Computed values

## TaNbPd6 (P21/m), at 2 GPa
r2SCAN results
longest distance from Ta to its first shell of neighbours: 2.820 Å
change in volume: -0.875 %

## TiTa3B4 (Pmm2)
r2SCAN results
longest distance from Ta to its first shell of neighbours: 2.593 Å

## Ta4Mo3Ir (Pmmm), +2.4% isotropic strain within the (001) plane
r2SCAN results
longest distance from Ta to its first shell of neighbours: 2.846 Å
strain normal to the (001) plane: -2.340 %

## strontium metatantalate (C2/m), +1% isotropic strain within the (100) plane
HSE06 results
longest distance from Ta to its first shell of neighbours: 2.209 Å
strain normal to the (100) plane: -0.659 %